{"formula": "a free-standing (011) film of 4 cation layers cut from monoclinic (P21/c) HfO2", "case": "bare", "xc": "one-shot HSE06 on r2SCAN+rVV10 orbitals and geometries", "remark": "this method missed its lab check; the k-mesh can miss a band edge", "ionisation potential from the bulk valence band maximum averaged over the two faces [eV]": 7.13}
{"formula": "Pca2_1 ZrO2 (011) slab in vacuum (8 cation layers)", "case": "polar axis c, with 1 × (O added as a peroxide) on each face per 38 Å² cell, faces named by its polarization as cut", "xc": "HSE06 on r2SCAN+rVV10 geometries", "remark": "not checked against measurements; the film left that phase as it relaxed, and what it became depends on the search; the k-mesh can miss a band edge", "ionization energy I at the face with positive polarization charge [eV]": 7.21, "ionization potential of the negatively polarized surface [eV]": 7.22, "depth of the conduction band minimum below the vacuum level of the positive polar face [eV]": 1.96, "electron affinity (EA) on the face with negative polarisation charge [eV]": 1.97, "calculated band gap (counting any surface states) [eV]": 5.25}
{"formula": "Pca2_1 Hf0.5Zr0.5O2 (111) slab in vacuum (5 cation layers)", "case": "polar axis c, Hf and Zr in alternate planes, bare", "xc": "r2SCAN+rVV10", "remark": "not checked against measurements; the k-mesh can miss a band edge", "ionization energy I at the face with positive polarization charge [eV]": 5.31, "ionization potential of the negatively polarized surface [eV]": 7.21, "depth of the conduction band minimum below the vacuum level of the positive polar face [eV]": 2.50, "electron affinity (EA) on the face with negative polarisation charge [eV]": 4.40, "calculated band gap (counting any surface states) [eV]": 2.81}